{"compound": "Mn5Si3O12 garnet", "method": "r²SCAN", "ΔHf [eV/atom]": -2.4}